First-principles data

formula & space group & case & method & remark & surface energy [J/m²] \\
\hline
InAlZnO4 & R3m & (11-20) surface, 6.6 Å film & PBE+D3 & doubtful: it includes the strain energy of another functional's geometry & 1.30 \\